Simulation summary

SnCd3STe3 (P3m1) by PBE0 => calculated smallest direct gap 2.454 eV
SrHOCl (P63mc), +1.5% biaxial strain in the (11-20) plane by HSE => calculated smallest direct gap 6.460 eV, hole mass (harmonic mean over directions) 1.858 m_e, energy relative to the unstrained cell 1.409 meV/atom, mean in-plane stress, positive in tension 0.913 GPa
ordered Ge0.875Si0.125 (P-4m2) by GFN1-xTB (tight binding) (remark: doubtful: the gap is so narrow that the bands may be crossed or inverted) => calculated smallest direct gap 0.057 eV
In2Ga3As5 (Imm2), +2% biaxial strain in the (001) plane by HSE => calculated smallest direct gap 0.579 eV; vs observed: Ga0.6In0.4As (alloy, F-43m): band gap = 0.9 eV (polycrystal, direct, n-type, extrapolated to 0 K, optical absorption)
ZrSn3Se8 (P-3m1), +2.25% shear strain between [11-20] and [0001] by HSE06+D3 => calculated smallest direct gap 1.002 eV, energy relative to the unstrained cell 0.276 meV/atom, shear stress 0.139 GPa
Sr3V2O8 (C2) by r2SCANh => calculated smallest direct gap 5.123 eV; vs observed: Sr3V2O8 (rhombohedral, R-3m): optical gap = 3.85 eV (fundamental absorption boundary, optical absorption)
C8H2Cl4O4 (C2/m), at 4.5 GPa by HSE06+D3 => calculated smallest direct gap 4.300 eV, hole mass (harmonic mean over directions) 2.776 m_e
ordered In0.875Al0.125Sb (Amm2), -3% uniaxial strain along [010] by r2SCAN0 => calculated smallest direct gap 1.423 eV, energy relative to the unstrained cell 7.162 meV/atom, uniaxial stress, positive in tension -2.292 GPa